DFT results

With r2SCAN with spin–orbit coupling, we obtain for holes in ZnNi(CN)$_4$ (P4$_2$/mcm) (remark: The holes are so heavy that they may hop rather than move in bands, which the calculation assumes) a peak thermoelectric power factor per relaxation time at room temperature of 2.1 ×10¹⁰ W/(m K² s), a peak thermoelectric power factor per relaxation time at 600 K of 1.2 ×10¹⁰ W/(m K² s) and a peak thermoelectric power factor per relaxation time at 900 K of 0.85 ×10¹⁰ W/(m K² s).